Simulation summary

Within PBEsol, Rh$_2$LaCa (P4/mmm, tetragonal) (remark: without LO-TO splitting) is found to have a highest-frequency Γ mode without LO–TO splitting of 225 1/cm.

antiperovskite Co$_4$N ((001) plane strained biaxially by +2.4%, remaining dimensions unchanged) was studied in SevenNet-l3i5 (machine-learned potential) (remark: without LO-TO splitting), where its highest-frequency Γ mode without LO–TO splitting equals 410 1/cm.

Within PET-OMat-S (machine-learned potential), Cd$_2$HgSTe$_2$ (C2, monoclinic) (remark: without LO-TO splitting) is found to have a highest-frequency Γ mode without LO–TO splitting of 235 1/cm.

Zn$_2$Mg$_2$Se$_3$Te (Pm, monoclinic) was studied in PET-OMAD-S (machine-learned potential) (remark: without LO-TO splitting), where its highest-frequency Γ mode without LO–TO splitting equals 300 1/cm.

Within PBEsol, NiPdCaP$_2$ (I$\bar{4}$m2, tetragonal) (remark: without LO-TO splitting) is found to have a highest-frequency Γ mode without LO–TO splitting of 415 1/cm.

Al$_2$Cd$_2$S$_2$Se$_3$ (P$\bar{3}$m1, trigonal) was studied in PET-MAD-S 1.6+D3(BJ) (machine-learned potential) (remark: without LO-TO splitting), where its highest-frequency Γ mode without LO–TO splitting equals 563 1/cm.

Within PET-MAD-S 1.6 (machine-learned potential), NbW$_3$C$_4$ (Cmm2, orthorhombic) (remark: without LO-TO splitting) is found to have a highest-frequency Γ mode without LO–TO splitting of 630 1/cm.

In$_2$MgGeN$_4$ (I$\bar{4}$2m, tetragonal) was studied in r²SCAN (remark: without LO-TO splitting), where its highest-frequency Γ mode without LO–TO splitting equals 694 1/cm.

BiCsFr$_2$H$_2$F$_4$ (I4/mmm, tetragonal) was studied in PBEsol (remark: without LO-TO splitting), where its highest-frequency Γ mode without LO–TO splitting equals 1232 1/cm.

Within r²SCAN, Zn$_6$S$_2$TeSe$_3$ (P1, triclinic) (+1.5% uniaxial strain parallel to [001]) (remark: without LO-TO splitting) is found to have a highest-frequency Γ mode without LO–TO splitting of 305 1/cm.

Rb$_2$PoCl$_6$ (Fm$\bar{3}$m, cubic) was studied in PET-MAD-S 1.6 (machine-learned potential) (remark: without LO-TO splitting), where its highest-frequency Γ mode without LO–TO splitting equals 310 1/cm.

Al$_2$GaScN$_4$ (P3m1, trigonal) was studied in MACE-MPA-0 (machine-learned potential) (remark: without LO-TO splitting), where its highest-frequency Γ mode without LO–TO splitting equals 765 1/cm.

Mg$_3$PI$_3$ (Pm, monoclinic) was studied in r²SCAN (remark: without LO-TO splitting), where its highest-frequency Γ mode without LO–TO splitting equals 409 1/cm.

Zn$_2$Au$_3$CdMg$_2$ (Immm, orthorhombic) was studied in SevenNet-0 (machine-learned potential) (remark: without LO-TO splitting), where its highest-frequency Γ mode without LO–TO splitting equals 193 1/cm.

Within SevenNet-l3i5 (machine-learned potential), Al$_4$Sb$_3$Se (Pmm2, orthorhombic) (remark: without LO-TO splitting) is found to have a highest-frequency Γ mode without LO–TO splitting of 238 1/cm.

SrSnSe2 (R-3m) was studied in r²SCAN (remark: without LO-TO splitting), where its highest-frequency Γ mode without LO–TO splitting equals 150 1/cm.